First-principles data

| crystal | space group | case | functional | remark | result |
|---|---|---|---|---|---|
| Al1 P1 Se1 Zn1 | R3m, No. 160 | Al(Zn), defect formation energy minimized over growth conditions | r2SCAN with HSE06 band edges | further charges may be stable | formation energy at the VBM for charge state +1 -1.47 eV; formation energy at the VBM for charge state -1 4.21 eV |
| zinc-blende BN | - | migration of the Cu interstitial, q=+1 | RPA+ on r2SCAN's orbitals | this method missed its lab check | migration barrier in all three dimensions 0.41 eV |
| Hf1 O4 Zr1 | Pc, No. 7 | Mg(Hf)–Sc(Hf) complex, long-range-ordered alloy | DFT-HSE06 | the host may rearrange around Mg_Hf–Sc_Hf(+2); shallow levels aren't counted | max. stable charge state 2 e |
| cubic HfV₂O₇ | Pa3̄, No. 205 | hole self-trapping | DFT-r2SCAN | - | polaron stabilization energy 0.54 eV; Et − Ev 1.34 eV; strain energy of the distorted lattice 0.80 eV; activation energy for hopping 0.17 eV |
| Ho1 K3 O8 V2 | P3̄m1, No. 164 | (011̄2) slab, outermost layer O, subsurface KO, from the bulk band edges | DFT-HSE06 | 4f levels left out | IP 7.5 eV |
| In2 Mn1 S6 Zr2 | C2/m, No. 12 | (001) slab, outermost layer half a layer of In, subsurface 3 S | DFT-r2SCAN | - | isotropic surface stress f (tensile positive) 0.1 N/m |
| CaZnGe | P63/mmc | (0001) surface, ending in half a plane of Ca over ZnGe | DFT-r2SCAN | - | E_surf 1.0 J/m2 |
| Ga2 S1 Se1 | P3̄m1, No. 164 | (0001) slab, outermost layer S, subsurface Ga | r2SCAN+rVV10 | - | E_surf 0.1 J/m2 |